Simulation summary

Task: estimate the r2SCAN meta-GGA result for orthorhombic IrRu3V4 (Pmmm, No. 47).
Answer: electric field gradient V_zz at Ir 4.78 ×10²¹ V/m², Ir quadrupolar asymmetry parameter η_Q 0.18, magnitude of the Ir quadrupole coupling constant 94.3 MHz and highest NQR transition frequency for Ir 47.4 MHz

Q: What does r2SCAN meta-GGA give for tetragonal CrIr2Zn2 (I4/mmm, No. 139)?
A: The electric field gradient V_zz at Ir is -1.60 ×10²¹ V/m² and the Ir quadrupolar asymmetry parameter η_Q is 0.10.

Task: estimate the r2SCAN meta-GGA result for tetragonal Ca2Ge4IrZn3 (P-4m2, No. 115).
Answer: electric field gradient V_zz at Ir -10.0 ×10²¹ V/m² and Ir quadrupolar asymmetry parameter η_Q 0.00

Task: estimate the r2SCAN meta-GGA result for Ca5Ga2As (I4/mcm).
Answer: electric field gradient V_zz at Ga -4.71 ×10²¹ V/m², Ga quadrupolar asymmetry parameter η_Q 0.43, magnitude of the Ga quadrupole coupling constant 19.5 MHz, highest NQR transition frequency for Ga 10.0 MHz, electric field gradient V_zz at As 0.85 ×10²¹ V/m² and As quadrupolar asymmetry parameter η_Q 0.92